Computed values

IrRh$_{3}$Ca$_{2}$Ge$_{4}$ (P$\bar{4}$m2, no. 115) was studied in DFT (r2SCAN) (remark: metallic, and in good metals electrons carry most of the heat), where its bulk-to-shear modulus ratio equals 1.76, its speed of longitudinal sound waves equals 5.03 km/s, its shear-wave speed c$_{s}$ equals 2.86 km/s, its Debye velocity equals 3.18 km/s, its θ$_{Debye}$ equals 362 K and its theoretical minimum κ$_{L}$ equals 0.87 W/mK. TaY$_{2}$NaO$_{6}$ (R3, no. 146) was studied in r²SCAN shifted to the HSE06 gap, where its photon energy hν at the 1 per micron onset of direct absorption equals 6.21 eV, its calculated E$_{onset}$ − E$_{g}$ equals 0.04 eV, its photon energy hν at the 10 per micron onset of direct absorption equals 6.27 eV, its α at 589 nm (direct transitions only) equals 0.00 per μm and its theoretical maximum power conversion efficiency of a 0.5 μm thick solar cell from direct absorption equals 0.0 %. GaYCl$_{4}$ (C2/c, no. 15) was studied in r²SCAN+rVV10, where its mean net atomic charge of Y from Bader analysis equals 2.19 e, its mean net atomic charge of Ga from Bader analysis equals 0.77 e and its mean net atomic charge of Cl from Bader analysis equals -0.74 e. Zn$_{2}$Ni$_{3}$Ge (P$\bar{3}$m1, no. 164) was studied in DFT (r2SCAN), where its mean net atomic charge of Ni from Bader analysis equals -0.20 e, its mean net atomic charge of Zn from Bader analysis equals 0.30 e and its mean net atomic charge of Ge from Bader analysis equals 0.02 e. The 193Ir Mössbauer spectrum of ZrIr4Sn6 (I-42m) was studied in DFT (r2SCAN), where its Ir isomer shift relative to Ir metal equals -0.67 mm/s. Within r²SCAN+U+rVV10, Mn$_{5}$Te$_{4}$O$_{12}$Cl$_{2}$ (P2$_{1}$/c, no. 14) is found to have a mean net atomic charge of Mn from Bader analysis of 1.57 e, a mean net atomic charge of Te from Bader analysis of 2.33 e, a mean net atomic charge of Cl from Bader analysis of -0.75 e and a mean net atomic charge of O from Bader analysis of -1.30 e. Within DFT (r2SCAN), Ga$_{4}$Ir$_{3}$RhLa$_{2}$ (P$\bar{4}$m2, no. 115) is found to have an absorption cross section per unit volume of a small sphere in water from 400 to 700 nm of 14 μm²/μm³ and an absorption cross section per unit volume of a small sphere in water from 700 to 1350 nm of 4.9 μm²/μm³. Within r²SCAN+U, CrNa$_{2}$RbO$_{4}$ (I$\bar{4}$2m, no. 121) is found to have a mean net atomic charge of Rb from Bader analysis of 0.85 e, a mean net atomic charge of Na from Bader analysis of 0.88 e, a mean net atomic charge of Cr from Bader analysis of 2.08 e and a mean net atomic charge of O from Bader analysis of -1.17 e.